- InGaZnO4 in a low-density amorphous state at 5.53 g/cm³, O atom (bonded to 2 Ga and 1 Zn at 1.85 to 1.96 Å), pristine structure from quench run 4: r²SCAN (remark: such values missed their lab check; a learned potential made the glass) C_Q (e²qQ/h) of ¹⁷O 5.20 MHz, EFG asymmetry parameter η 0.47